Relaxed structures from a DFT study of the aqueous equilibrium [Al(C2H4NO2)2(H2O)2]⁺ + C2H4NO2⁻ ⇌ [Al(C2H4NO2)3] + 2 H2O; ligand, in any protonation state: glycinate

They can include metastable forms and fragments. Learned potentials proposed many of the starting structures.

A dissolved species (1 Al, 6 C, 12 H, 3 N and 6 O atoms, singlet), relaxed in B3LYP-D4 in a continuum of water:
28
pbc="F F F"
Al -0.036 0.153 0.032
N 1.333 -0.422 1.419
C 2.386 0.613 1.51
C 1.882 1.926 0.917
O 0.787 1.837 0.238
O 2.519 2.971 1.075
H 1.751 -1.332 1.205
H 0.876 -0.533 2.328
H 2.719 0.775 2.544
H 3.259 0.302 0.918
N -0.95 -1.676 0.068
C -1.931 -1.733 1.173
C -2.185 -0.329 1.716
O -1.379 0.583 1.28
O -3.088 -0.125 2.531
H -1.419 -1.843 -0.827
H -0.267 -2.434 0.153
H -2.882 -2.183 0.857
H -1.53 -2.337 1.999
N -1.117 0.899 -1.514
C -0.272 0.918 -2.728
C 0.917 -0.024 -2.552
O 1.11 -0.443 -1.345
O 1.632 -0.319 -3.513
H -1.961 0.345 -1.682
H -1.449 1.841 -1.293
H -0.835 0.64 -3.629
H 0.133 1.929 -2.881

A dissolved species (1 Al, 6 C, 14 H, 3 N and 7 O atoms, singlet), relaxed in B3LYP-D4 in a continuum of water:
31
pbc="F F F"
Al 0.137 0.326 -0.257
N 0.284 -0.422 -2.138
C 0.866 0.598 -3.034
C 1.55 1.696 -2.22
O 1.3 1.686 -0.958
O 2.267 2.531 -2.786
H 0.884 -1.251 -2.11
H -0.619 -0.74 -2.495
H 1.583 0.166 -3.746
H 0.065 1.077 -3.616
N 0.437 -2.116 2.276
C -0.361 -3.039 1.44
C -1.2 -2.318 0.387
O -1.066 -1.048 0.267
O -1.979 -3.004 -0.284
H -0.162 -1.526 2.865
H 1.062 -2.637 2.901
H -1.02 -3.644 2.077
H 0.332 -3.717 0.921
N -0.167 1.441 1.418
C -1.057 2.582 1.127
C -1.821 2.323 -0.169
O -1.398 1.328 -0.865
O -2.762 3.06 -0.496
H -0.585 0.841 2.134
H 0.72 1.765 1.81
H -0.455 3.491 0.976
H -1.765 2.78 1.943
O 1.537 -0.622 0.45
H 1.026 -1.467 1.63
H 2.368 -0.141 0.551

A dissolved species (1 Al, 6 C, 14 H, 3 N and 7 O atoms, singlet), relaxed in B3LYP-D4 in a continuum of water:
31
pbc="F F F"
Al 0.37 0.225 -0.226
N -0.048 -1.437 0.894
C -1.201 -1.553 1.822
C -1.063 -0.781 3.14
O -1.974 -0.956 3.975
O -0.051 -0.03 3.321
H 0.797 -1.71 1.408
H -0.165 -2.175 0.192
H -1.363 -2.609 2.084
H -2.113 -1.209 1.312
N 2.064 -0.674 -0.883
C 2.623 0.114 -2.004
C 2.05 1.528 -1.987
O 1.034 1.697 -1.208
O 2.533 2.41 -2.702
H 1.918 -1.644 -1.177
H 2.743 -0.715 -0.118
H 2.328 -0.346 -2.959
H 3.72 0.154 -1.974
N -1.35 1.249 0.101
C -2.388 0.836 -0.871
C -1.804 -0.13 -1.898
O -0.587 -0.503 -1.677
O -2.487 -0.518 -2.849
H -1.122 2.238 -0.03
H -1.711 1.184 1.055
H -3.206 0.317 -0.352
H -2.819 1.701 -1.395
O 1.195 0.909 1.355
H 1.344 1.864 1.432
H 0.733 0.564 2.217

A dissolved species (1 Al, 6 C, 12 H, 3 N and 6 O atoms, singlet), relaxed in B3LYP-D4 in a continuum of water:
28
pbc="F F F"
Al -0.325 -0.056 0.102
N 0.476 1.765 0.564
C 0.596 1.895 2.033
C -0.208 0.799 2.728
O -0.637 -0.143 1.954
O -0.386 0.831 3.948
H 1.379 1.945 0.118
H -0.156 2.486 0.203
H 1.647 1.767 2.332
H 0.264 2.88 2.389
N 1.506 -0.958 0.277
C 1.305 -2.416 0.432
C -0.103 -2.805 -0.009
O -0.916 -1.817 -0.189
O -0.41 -3.991 -0.15
H 2.09 -0.775 -0.544
H 2.042 -0.596 1.071
H 2.045 -2.996 -0.135
H 1.402 -2.692 1.493
N -0.071 0.247 -1.906
C -1.395 0.484 -2.522
C -2.413 0.863 -1.451
O -2.024 0.675 -0.233
O -3.525 1.293 -1.767
H 0.381 -0.556 -2.352
H 0.545 1.043 -2.095
H -1.752 -0.44 -3
H -1.358 1.268 -3.29

A dissolved species with 12 outer waters (1 Al, 6 C, 36 H, 3 N and 18 O atoms, singlet), relaxed in B3LYP-D4 in a continuum of water:
64
pbc="F F F"
Al -0.039 0.447 0.42
N 1.286 -0.13 1.853
C 2.168 1.003 2.21
C 1.62 2.295 1.62
O 0.674 2.152 0.763
O 2.081 3.397 1.954
H 1.854 -0.93 1.56
H 0.764 -0.437 2.678
H 2.279 1.111 3.297
H 3.168 0.844 1.782
N -0.873 -1.383 0.286
C -1.908 -1.558 1.322
C -2.284 -0.201 1.899
O -1.438 0.742 1.67
O -3.324 -0.042 2.556
H -1.325 -1.453 -0.64
H -0.182 -2.147 0.319
H -2.805 -2.061 0.936
H -1.515 -2.162 2.154
N -1.119 1.265 -1.068
C -0.235 1.5 -2.223
C 0.973 0.576 -2.143
O 1.184 0.044 -0.987
O 1.686 0.385 -3.138
H -1.879 0.638 -1.355
H -1.555 2.143 -0.743
H -0.748 1.353 -3.182
H 0.147 2.532 -2.198
O -2.396 -1.175 -2.22
H -1.734 -1.427 -2.914
H -3.148 -1.771 -2.348
O -3.923 2.773 2.36
H -3.872 1.795 2.39
H -3.133 3.032 2.883
O -0.459 -1.832 -4.015
H 0.118 -2.487 -3.545
H 0.108 -1.052 -4.123
O 5.27 -2.164 -1.718
H 4.631 -2.057 -2.465
H 5.505 -3.104 -1.718
O -5.096 -2.123 2.998
H -4.585 -2.852 3.379
H -4.434 -1.411 2.838
O -1.317 2.973 3.433
H -0.949 3.701 2.887
H -1.265 2.187 2.85
O 1.251 -3.425 0.004
H 1.456 -4.224 0.512
H 2.044 -2.835 0.091
O -0.246 4.922 1.68
H -0.16 5.848 1.954
H 0.665 4.547 1.694
O 3.278 -1.783 -3.54
H 2.756 -0.959 -3.362
H 3.464 -1.774 -4.491
O 3.214 -1.561 0.03
H 3.993 -1.799 -0.525
H 2.672 -0.953 -0.517
O -2.344 3.717 0.114
H -2.935 3.364 0.813
H -1.62 4.153 0.608
O 1.259 -3.571 -2.789
H 2.049 -3.035 -3.025
H 1.229 -3.563 -1.805
